DFT results

| formula | space group | method | result |
|---|---|---|---|
| MnAu6Zn | P4/mmm | r2SCAN | density 16.05 g/cm³; energy above competing phases 21 meV/atom; cohesive energy 3.33 eV/atom; states at Fermi level 0.32 per eV per atom |
| tetragonal intermetallic YMo₅ | P4/mmm, #123 | r2SCAN | density 9.04 g/cm³; energy above competing phases 198 meV/atom; cohesive energy 5.18 eV/atom; states at Fermi level 0.72 per eV per atom |
| monoclinic Zr₃O (zirconium oxide) | C2/m, #12 | r2SCAN | density 6.67 g/cm³; cohesive energy 6.46 eV/atom; states at Fermi level 0.412 per eV per atom |
| trigonal GeSb | P3̄m1, #164 | r²SCAN+rVV10 | density 5.82 g/cm³; cohesive energy 3.33 eV/atom; states at Fermi level 0.131 per eV per atom |
| cubic intermetallic Ru₂MnAl | Fm3̄m, #225 | r2SCAN | density 8.97 g/cm³; energy above competing phases -40 meV/atom; cohesive energy 5.34 eV/atom; states at Fermi level 0.41 per eV per atom |
| monoclinic TbTm₄OsTe₄ (terbium thulium osmium telluride) | P2₁/m, #11 | r²SCAN+rVV10 | density 9.10 g/cm³; energy above competing phases 9 meV/atom; states at Fermi level 0.47 per eV per atom |
| ScGa3O3 | C2/m | r2SCAN | density 5.02 g/cm³; energy above competing phases 107 meV/atom; cohesive energy 5.04 eV/atom; states at Fermi level 0.06 per eV per atom |
| Ni3TeO6 | R3 | r²SCAN+U | density 6.36 g/cm³; energy above competing phases -39 meV/atom |
| orthorhombic AlSi (aluminum silicide) | Pmma, #51 | r2SCAN | density 2.53 g/cm³; energy above competing phases 27 meV/atom; cohesive energy 4.10 eV/atom; states at Fermi level 0.19 per eV per atom |
| triclinic Ca₂Bi₂(PO₄)₃Cl | P1, #1 | r²SCAN+rVV10 | density 4.95 g/cm³; cohesive energy 5.25 eV/atom |
| rhombohedral Mn₂SBr₂ | R3m, #160 | r²SCAN+rVV10 | density 4.49 g/cm³; cohesive energy 3.75 eV/atom |
| CuC5 | P-3m1 | r²SCAN+rVV10 | density 3.72 g/cm³; energy above competing phases 17 meV/atom; cohesive energy 7.10 eV/atom; states at Fermi level 0.06 per eV per atom |